{"formula": "wurtzite AlN", "sg": "P6₃mc, no. 186", "case": "native aluminum interstitial, charge state -1, C1 symmetry", "xc": "PBEsol at r2SCAN's lattice", "remark": "the structure may be metastable in r2SCAN; the structure changed as it relaxed", "shortest Al–N bond length at the defect [Å]": 1.839}